Calculated properties

[r2SCAN] Hg4STeSe2 [Cm]: mean Se–neighbor distance (4 nearest neighbors) = 2.692 Å, mean Te–neighbor distance (4 nearest neighbors) = 2.799 Å